First-principles data

r²SCAN+SOC gives a neutral Y antisite on the Bi site (Y_Bi) in Y₄BiAs₂Se in P2/m (32-atom cell) a DOS near EF (about ±0.4 eV) of 0.487 states/eV per atom.

optB88-vdW predicts that a Sb dopant on a W site (Sb_W) (next to 6 S) in W₃VS₇Te in P1 (1 in 6) has a DOS near EF (about ±0.4 eV) of 0.267 states/eV per atom.

r2SCAN gives a Fe dopant on a Co site (Fe_Co) in Ta₂Co in I4/mcm (1 in 8) a DOS near EF (about ±0.4 eV) of 0.900 states/eV per atom.

PBEsol predicts that W₁₁Mo₅ in Pm has a DOS near EF (about ±0.4 eV) of 0.541 states/eV per atom.

r2SCAN predicts that a neutral Ag vacancy in RuAgO3 in Pmmm (30-atom cell) has a DOS near EF (about ±0.4 eV) of 0.540 states/eV per atom.

r²SCAN+D3(BJ) predicts that a Cl dopant on a S site (Cl_S) (site 2 of 3) in Mo₃ReS₆Te₂ in Pmm2 (16.7% Cl) has a DOS near EF (about ±0.4 eV) of 0.238 states/eV per atom.

r2SCAN predicts that a P dopant on a B site (P_B) in W₃B₂ in P4/mbm (1 in 12) has a DOS near EF (about ±0.4 eV) of 0.443 states/eV per atom.

r2SCAN gives Co substituting for Fe (8-fold site) in Ti3VFe4 in P4/mmm (1 in 16) (remark: doubtful) a DOS near EF (about ±0.4 eV) of 0.626 states/eV per atom, a spin polarization near EF of 5.03 %, a total magnetic moment per cell of 8.927 μB and a maximum atom-resolved spin moment of 2.292 μB.

PBEsol predicts that Y substituting for Ir in IrGe4 in P3121 (1 in 6) has a DOS near EF (about ±0.4 eV) of 0.317 states/eV per atom.

r2SCAN gives neutral interstitial B (Bᵢ) in Au₂Ag in I4/mmm (27-atom cell) a DOS near EF (about ±0.4 eV) of 0.287 states/eV per atom.

OFR2 predicts that a Zr dopant on a Ti site (Zr_Ti) in SrTiIr in P4/nmm (1 in 8) has a DOS near EF (about ±0.4 eV) of 0.896 states/eV per atom.

r2SCAN gives a neutral Rh vacancy (V_Rh) (site 1 of 3) in La₂HfRh₄Ge₃ in P4̄m2 (30-atom cell) a DOS near EF (about ±0.4 eV) of 0.570 states/eV per atom.

HSE12s gives a neutral Au self-interstitial (Auᵢ) in Ni₆AuAg₃In₂ in P3m1 (36-atom cell) a DOS near EF (about ±0.4 eV) of 0.437 states/eV per atom.

HSEsol predicts that Bi substituting for Sn in SnPt4Se10 in P-3m1 (1 in 4) has a DOS near EF (about ±0.4 eV) of 0.105 states/eV per atom.

HSE06 predicts that an Ir dopant on a Co site (Ir_Co) in Y₂Ru₃CoSi₄ in P4̄m2 (1 in 4) has a DOS near EF (about ±0.4 eV) of 0.320 states/eV per atom.

HSE06 predicts that a Zn dopant on a Ga site (Zn_Ga) in LaPd₄Ga in Cmmm (1 in 6) has a DOS near EF (about ±0.4 eV) of 0.266 states/eV per atom.